DFT results

With PET-OMAD-S (machine-learned potential), we obtain for ZnIn4N4S (No. 160) a lowest optical-branch frequency at the BZ center (negative for an imaginary mode) of 36.17 cm-1.
Calculations on Nb2PdSi2 (No. 71) (uniaxially strained by +0.75% along [100]) with HSE06 yield a computed Eg of 0.00 eV.